Simulation summary

Formula	System	Functional	Remark	Result
dissociation of adsorbed MoCl into adsorbed Mo and Cl on Mo(321) with 16.2 preadsorbed Si atoms per nm²	1.11 nm² cell	harmonic transition-state theory on rev-vdW-DF2	this method missed its lab check on clean surfaces' barriers; the surface itself rearranges	log10 of the forward rate constant in s⁻¹ at 200 °C 5.7; log10 of the forward rate constant in s⁻¹ at 300 °C 6.8; log10 of the forward rate constant in s⁻¹ at 400 °C 7.6
the reaction TiBr4* + AlCl2* → AlBrCl2* + TiBr3* on Al-terminated γ-TiAl(110)	-	harmonic transition-state theory on rev-vdW-DF2	this method missed its lab check on barriers	log10(k_f/s⁻¹) at 200 °C, per site at unit coverages 8.6; log10(k_f/s⁻¹) at 300 °C, per site at unit coverages 9.2; log10(k_f/s⁻¹) at 400 °C, per site at unit coverages 9.7; log10(k_rev/s⁻¹) at 300 °C, per site at unit coverages 10.5